DFT results

When TeSe5 (C2) (calculated at 300 K) is calculated with r2SCAN+rVV10, the intragranular κ_lat along the a axis (grain size 100 nm) is 0.67 W/mK, the lattice thermal conductivity κL of an individual 100 nm crystallite along the b axis is 0.81 W/mK and the lattice contribution to the thermal conductivity along c within one grain of size 100 nm is 2.2 W/mK.
When strontium peroxide (SrO2) (C2/c) (calculated at 300 K) is calculated with r2SCAN meta-GGA, the intragranular κ_lat along the a axis (grain size 100 nm) is 3.0 W/mK, the lattice thermal conductivity κL of an individual 100 nm crystallite along the b axis is 3.0 W/mK and the lattice contribution to the thermal conductivity along c within one grain of size 100 nm is 2.7 W/mK.
When Co3C2O10Se2 (C2/m) (calculated at 300 K) is calculated with r2SCAN+U, the intragranular κ_lat along the a axis (grain size 100 nm) is 3.6 W/mK, the lattice thermal conductivity κL of an individual 100 nm crystallite along the b axis is 3.0 W/mK and the lattice contribution to the thermal conductivity along c within one grain of size 100 nm is 1.8 W/mK.
We ran r2SCAN+rVV10 on Ga3AsTeSe2 (Cm) (at 600 K) and found that its intragranular κ_lat along the a axis (grain size 100 nm) is 1.9 W/mK, its lattice thermal conductivity κL of an individual 100 nm crystallite along the b axis is 3.0 W/mK and its lattice contribution to the thermal conductivity along c within one grain of size 100 nm is 1.9 W/mK.
When CuMnSnS4 (copper manganese tin sulfide) (Imma) (calculated at 600 K) is calculated with r2SCAN meta-GGA (remark: metallic, and in good metals electrons carry most of the heat; the lattice part leaves out scattering by electrons, so may be too high), the intragranular κ_lat along the a axis (grain size 100 nm) is 1.6 W/mK, the lattice thermal conductivity κL of an individual 100 nm crystallite along the b axis is 2.0 W/mK and the lattice contribution to the thermal conductivity along c within one grain of size 100 nm is 1.7 W/mK.
We ran r2SCAN+rVV10 on barium tritelluride (BaTe3) (P-421m) (calculated at 300 K) and found that its intragranular κ_lat along the a axis (grain size 100 nm) is 0.62 W/mK, its lattice thermal conductivity κL of an individual 100 nm crystallite along the b axis is 0.62 W/mK and its lattice contribution to the thermal conductivity along c within one grain of size 100 nm is 0.83 W/mK.
We ran r2SCAN meta-GGA on Sr2MnS3 (strontium manganese sulfide) (Pnma) (calculated at 300 K) and found that its intragranular κ_lat along the a axis (grain size 100 nm) is 1.5 W/mK, its lattice thermal conductivity κL of an individual 100 nm crystallite along the b axis is 2.4 W/mK and its lattice contribution to the thermal conductivity along c within one grain of size 100 nm is 1.0 W/mK.
When As2TeSe6 (C2/m) (calculated at 300 K) is calculated with r2SCAN+rVV10 (remark: metallic, and in good metals electrons carry most of the heat; the lattice part leaves out scattering by electrons, so may be too high), the intragranular κ_lat along the a axis (grain size 100 nm) is 1.3 W/mK, the lattice thermal conductivity κL of an individual 100 nm crystallite along the b axis is 2.8 W/mK and the lattice contribution to the thermal conductivity along c within one grain of size 100 nm is 1.1 W/mK.
When Cs2NaYSb2 (Ibam) (at 300 K) is calculated with r2SCAN+rVV10, the intragranular κ_lat along the a axis (grain size 100 nm) is 0.86 W/mK, the lattice thermal conductivity κL of an individual 100 nm crystallite along the b axis is 0.54 W/mK and the lattice contribution to the thermal conductivity along c within one grain of size 100 nm is 1.2 W/mK.
When Mg2PdF8 (magnesium palladium fluoride) (C2/m) (calculated at 300 K) is calculated with r2SCAN meta-GGA, the intragranular κ_lat along the a axis (grain size 100 nm) is 3.4 W/mK, the lattice thermal conductivity κL of an individual 100 nm crystallite along the b axis is 5.3 W/mK and the lattice contribution to the thermal conductivity along c within one grain of size 100 nm is 4.5 W/mK.
We ran r2SCAN+U on VSF3 (P21/c) (calculated at 300 K) and found that its intragranular κ_lat along the a axis (grain size 100 nm) is 1.1 W/mK, its lattice thermal conductivity κL of an individual 100 nm crystallite along the b axis is 1.8 W/mK and its lattice contribution to the thermal conductivity along c within one grain of size 100 nm is 1.6 W/mK.
We ran r2SCAN meta-GGA on holmium(III) sulfide (Ho2S3) (Pnma) (calculated at 600 K) and found that its intragranular κ_lat along the a axis (grain size 100 nm) is 1.3 W/mK, its lattice thermal conductivity κL of an individual 100 nm crystallite along the b axis is 1.8 W/mK and its lattice contribution to the thermal conductivity along c within one grain of size 100 nm is 1.2 W/mK.
When WNa2Te4O12 (C2/c) (calculated at 300 K) is calculated with r2SCAN meta-GGA, the intragranular κ_lat along the a axis (grain size 100 nm) is 1.3 W/mK, the lattice thermal conductivity κL of an individual 100 nm crystallite along the b axis is 0.96 W/mK and the lattice contribution to the thermal conductivity along c within one grain of size 100 nm is 1.1 W/mK.
When Nd3FeO6 (neodymium iron oxide) (Cmc21) (calculated at 600 K) is calculated with r2SCAN+U, the intragranular κ_lat along the a axis (grain size 100 nm) is 1.8 W/mK, the lattice thermal conductivity κL of an individual 100 nm crystallite along the b axis is 1.6 W/mK and the lattice contribution to the thermal conductivity along c within one grain of size 100 nm is 2.2 W/mK.
We ran r2SCAN meta-GGA on potassium metatitanate (K2TiO3) (Cmcm) (calculated at 300 K) and found that its intragranular κ_lat along the a axis (grain size 100 nm) is 1.1 W/mK, its lattice thermal conductivity κL of an individual 100 nm crystallite along the b axis is 1.4 W/mK and its lattice contribution to the thermal conductivity along c within one grain of size 100 nm is 4.3 W/mK.
When Li2Cu3Se4O14 (C2/c) (calculated at 600 K) is calculated with r2SCAN meta-GGA, the intragranular κ_lat along the a axis (grain size 100 nm) is 1.0 W/mK, the lattice thermal conductivity κL of an individual 100 nm crystallite along the b axis is 1.3 W/mK and the lattice contribution to the thermal conductivity along c within one grain of size 100 nm is 0.82 W/mK.